Calculated properties

Compound	Space group	Case	Method	Substitution energy [eV]
GeSi5C5Sn	P3m1	gallium-on-silicon substitution (site 1 of 5), 1 in every 20 substituted	PBE	0.49
CsCl-type RuSi	Pm-3m	germanium-on-silicon substitution, 1 in every 16 substituted	r²SCAN	0.94